Computed values

Crystal & Symmetry & Case & Functional & Minimum Cl–Cl nearest-neighbor distance [angstrom] & Minimum interatomic distance r$_{min}$ for Cl-C pairs [angstrom] & Minimum interatomic distance r$_{min}$ for Cl-Ti pairs [angstrom] & Minimum C–C nearest-neighbor distance [angstrom] & Minimum interatomic distance r$_{min}$ for C-Ti pairs [angstrom] & Minimum Ti–Ti nearest-neighbor distance [angstrom] \\
\hline
TiC (titanium(IV) carbide) & Fm$\bar{3}$m, No. 225 & random substitution of carbon by chlorine, concentration 12% on the carbon sublattice, 5.8 per 100 sites overall & PBEsol & 2.85 & 2.95 & 2.21 & 2.99 & 1.91 & 2.69 \\